First-principles data

At the WC level, the neutral Geᵢ defect in Sr₂AgGe₂ (C2/m) (30-atom cell) shows a density of states within about 0.4 eV of the Fermi level of 0.340 states/eV per atom.

According to HISS, VB₃ (R-3m) has a density of states within about 0.4 eV of the Fermi level of 0.130 states/eV per atom.

According to PBEsol, Mn substituting for Hf in AlB2-type HfB2 (P6/mmm) (1 in 8) has a density of states within about 0.4 eV of the Fermi level of 0.149 states/eV per atom, a net spin moment of the cell of 3.201 μB and a largest spin moment on one atom of 2.956 μB.

At the LDA level, YSc₅S₆ (C2/m) shows a density of states within about 0.4 eV of the Fermi level of 0.547 states/eV per atom.

According to HSE12s, the Zr_Sc defect (4-fold site) in Sc₈CS₄ (R-3m) (12.5% Zr) has a density of states within about 0.4 eV of the Fermi level of 0.438 states/eV per atom.

At the PBEsol level, Mg₂Pt₃Al (Cmmm) shows a density of states within about 0.4 eV of the Fermi level of 0.236 states/eV per atom, a shear modulus (Hill average) of 78.17 GPa, a Young's modulus (Hill average) of 200.7 GPa, a Poisson's ratio (Hill average) of 0.283, a longitudinal speed of sound in a polycrystal of 4.599 km/s and a transverse speed of sound in a polycrystal of 2.528 km/s.

At the r2SCAN level, the Mo_Hf defect in Hf₂PdCu (P4/mmm) (1 in 16) shows a density of states within about 0.4 eV of the Fermi level of 0.762 states/eV per atom.

According to PBEsol, Hg substituting for Au in Ti3Ni2Au3 (P-62m) (1 in 9) has a density of states within about 0.4 eV of the Fermi level of 0.931 states/eV per atom.

At the r2SCAN level, Ir substituting for Co (site 2 of 4) in Co4Si5 (P21/m) (1 in 16) shows a density of states within about 0.4 eV of the Fermi level of 0.299 states/eV per atom.

At the BLYP level, the neutral Nᵢ defect in Ni₄CuIn (F-43m) (24-atom cell) (remark: not the ground state; doubtful) shows a density of states within about 0.4 eV of the Fermi level of 0.954 states/eV per atom.

At the PBEsol level, In substituting for Cu (4-fold site) in Cu4O3 (I41/amd) (1 in 16) (remark: doubtful: it relaxed to a cell whose proportions differ from the given one's by over 8%) shows a density of states within about 0.4 eV of the Fermi level of 0.372 states/eV per atom, a spin polarisation near the Fermi level of -3.82 %, a net spin moment of the cell of 2.502 μB and a largest spin moment on one atom of 0.344 μB.

According to PBEsol, a neutral Ar interstitial in La2PtPdP2 (P-6m2) (24-atom cell) has a density of states within about 0.4 eV of the Fermi level of 0.346 states/eV per atom.